3C-SiC in F-43m, Si on C's site, 3C polytype, charge +1, spin 1/2, about Cs symmetry; DD-PBE0 on HSE06 geometries; total spin population on the C atoms: 0.52 electrons; total spin population on the Si atoms: 0.48 electrons
ZB InP, complex of a C dopant on a P site and a Cd dopant on an In site (CP–CdIn), -1 charge state, S = 1/2, near-C3v symmetry; r2SCAN on HSE06 geometries; total spin population on the C atoms: 0.67 electrons; total spin population on the Cd atoms: 0.05 electrons; total spin population on the In atoms: 0.01 electrons; total spin population on the P atoms: 0.28 electrons
orthorhombic HfO₂ in Pca2₁, #29, complex of a C dopant on an O site and a Mg dopant on a Hf site (CO–MgHf), +1 charge state, spin-1/2, at the O site with 3 Hf neighbors at an average distance of 2.10 Å, near-C1 symmetry; PBEsol on HSE06 geometries (remark: the electron may be partly the host's own); total spin population on the C atoms: 0.51 electrons; total spin population on the Hf atoms: 0.15 electrons; total spin population on the Mg atoms: 0.02 electrons; total spin population on the O atoms: 0.32 electrons
cubic C in Fd-3m, #227, complex of a substitutional Mg impurity and a substitutional O impurity (MgC–OC), charge state -1, total spin 1/2, point group approx. Cs; PBEsol on HSE06 geometries; total spin population on the C atoms: 0.90 electrons; total spin population on the Mg atoms: 0.01 electrons; total spin population on the O atoms: 0.09 electrons
HfZrO4 in Pc, C on O's site next to F on O's site, polar orthorhombic phase, Hf and Zr in alternate (001) planes, charge -2, spin 1/2, on the O site with 1 Hf and 2 Zr at a mean 2.11 Å and the O site with 2 Hf and 2 Zr at a mean 2.19 Å, about C1 symmetry; DD-PBE0 on HSE06 geometries; total spin population on the C atoms: 0.00 electrons; total spin population on the F atoms: 0.02 electrons; total spin population on the Hf atoms: 0.12 electrons; total spin population on the O atoms: 0.29 electrons; total spin population on the Zr atoms: 0.57 electrons